Computed values

## rubidium iridium oxide (Rb4IrO4) (space group #12), keeping the Cs4IrO4 lattice
PBEsol results
lowest optical phonon at the zone centre (negative if imaginary): 57.82 cm⁻¹

## BaCu2GeS3Se (space group #1), (100) biaxial strain, ε = +2%
r²SCAN results
lowest optical phonon at the zone centre (negative if imaginary): 38.07 cm⁻¹

## silver gallium ditelluride (AgGaTe2) (space group #122), ε_[110] = -1.5%, uniaxial
PBEsol results
lowest optical phonon at the zone centre (negative if imaginary): 30.87 cm⁻¹

## beryllium mercury zinc selenide (Be2HgZnSe4) (space group #8), [100]–[010] shear strain: +5.4%
PBEsol results
lowest optical phonon at the zone centre (negative if imaginary): 27.79 cm⁻¹

## Al4NAs2P (space group #160)
LDA results
lowest optical phonon at the zone centre (negative if imaginary): 61.81 cm⁻¹

## sodium metagallate (NaGaO2) (space group #166), (0001) biaxial strain, ε = +3%
HSE06 results
lowest optical phonon at the zone centre (negative if imaginary): 160.8 cm⁻¹

## scandium gallium nitride (ScGaN2) (space group #65)
PBEsol results
lowest optical phonon at the zone centre (negative if imaginary): 41.06 cm⁻¹

## Sb4AlNAs4 (space group #82), ε_[110] = -0.5%, uniaxial
PBEsol results
lowest optical phonon at the zone centre (negative if imaginary): 49.09 cm⁻¹

## Cu2SnSiO6 (space group #25)
HISS results
remark: not the ground state
lowest optical phonon at the zone centre (negative if imaginary): 28.04 cm⁻¹

## gold germanide (Au5Ge) (space group #12)
PET-OMat-S (machine-learned potential) results
lowest optical phonon at the zone centre (negative if imaginary): 24.50 cm⁻¹

## LiNbO3-type zinc metatitanate, ε_[1-100] = -0.8%, uniaxial
r²SCAN results
lowest optical phonon at the zone centre (negative if imaginary): 128.1 cm⁻¹
mean electronic relative permittivity: 5.514
long-wavelength refractive index (mean over directions): 2.348

## AgBi3S6 (space group P-1), +1.6% uniaxial strain along [010]
optPBE-vdW results
lowest optical phonon at the zone centre (negative if imaginary): 26.79 cm⁻¹

## Sn3GeO8 (space group #115), (110) biaxial strain, ε = +2%
r2SCAN+D3(BJ)-ATM results
lowest optical phonon at the zone centre (negative if imaginary): 56.81 cm⁻¹
mean electronic relative permittivity: 3.856
long-wavelength refractive index (mean over directions): 1.964

## indium gallium nitride (In3GaN4) (space group #115)
PBEsol results
lowest optical phonon at the zone centre (negative if imaginary): 91.09 cm⁻¹
mean lattice thermal conductivity at 300 K: 64.59 W/(m K)
lattice thermal conductivity across the c axis at 300 K: 69.56 W/(m K)
lattice thermal conductivity along the c axis at 300 K: 54.67 W/(m K)
mean lattice thermal conductivity at 300 K with a single isotope of each element: 66.12 W/(m K)

## Ga5As4Sb (space group I-4m2)
HSE06 results
lowest optical phonon at the zone centre (negative if imaginary): 54.39 cm⁻¹

## Sn3Si2Ge (space group #44), -1.5% biaxial strain parallel to (001), zero out-of-plane strain
PET-OMat-S+D3(BJ) (machine-learned potential) results
lowest optical phonon at the zone centre (negative if imaginary): 54.93 cm⁻¹

## Cd5S3Se2 (space group #119), ε_[001] = -2%, uniaxial
PBEsol results
lowest optical phonon at the zone centre (negative if imaginary): 35.69 cm⁻¹

## Nb-Ti-Ir compound Nb2Ti3Ir (space group #166), keeping the Zr2Ti3Ir lattice
r²SCAN results
lowest optical phonon at the zone centre (negative if imaginary): 64.12 cm⁻¹

## PdSn2 (space group Fm-3m), +3% uniaxial strain along [001], other dimensions held
HSE06 results
lowest optical phonon at the zone centre (negative if imaginary): 110.5 cm⁻¹

## β-plumbic oxide (space group #136), (110) biaxial strain, ε = +0.5%
PBEsol results
lowest optical phonon at the zone centre (negative if imaginary): 16.38 cm⁻¹

## CdSiF6 (space group #225)
AM05 results
lowest optical phonon at the zone centre (negative if imaginary): -54.97 cm⁻¹
mean electronic relative permittivity: 1.969
long-wavelength refractive index (mean over directions): 1.403
birefringence (extraordinary less ordinary index): 0.000

## Li2HgSnSeTe3 (space group #8), ε_[010] = +1.6%, uniaxial
HSE06 results
lowest optical phonon at the zone centre (negative if imaginary): 35.23 cm⁻¹

## hcp elemental iron, (11-20) biaxial strain, ε = -1.5%
PBEsol results
lowest optical phonon at the zone centre (negative if imaginary): 252.5 cm⁻¹

## Ga2Al4P3As3 (space group #115)
PBEsol results
lowest optical phonon at the zone centre (negative if imaginary): 63.00 cm⁻¹

## GeVTe3 (space group R-3)
r2SCAN+rVV10 results
lowest optical phonon at the zone centre (negative if imaginary): 24.74 cm⁻¹

## cubic inverse perovskite Ca3GeO
MACE-MPA-0 (machine-learned potential) results
lowest optical phonon at the zone centre (negative if imaginary): 104.8 cm⁻¹

## YP5 (space group P21/m), +1.6% uniaxial strain along [010]
SG4 results
lowest optical phonon at the zone centre (negative if imaginary): 102.2 cm⁻¹

## Ge2BiSbSe5 (space group #8)
PET-MAD-S 1.6 (machine-learned potential) results
lowest optical phonon at the zone centre (negative if imaginary): -86.33 cm⁻¹

## LaRu2GeAs (space group #107)
HSE06 results
lowest optical phonon at the zone centre (negative if imaginary): 113.9 cm⁻¹

## cadmium metaphosphate (CdP2O6) (space group #162)
r2SCAN+D4 results
lowest optical phonon at the zone centre (negative if imaginary): 148.4 cm⁻¹
mean electronic relative permittivity: 3.330
long-wavelength refractive index (mean over directions): 1.825
birefringence (extraordinary less ordinary index): -0.043

## CaCu2In (space group Fm-3m)
WC results
lowest optical phonon at the zone centre (negative if imaginary): 79.93 cm⁻¹

## Zr-In-Al compound Zr2InAl (space group #123), (100) biaxial strain, ε = +0.5%
r²SCAN results
lowest optical phonon at the zone centre (negative if imaginary): 100.2 cm⁻¹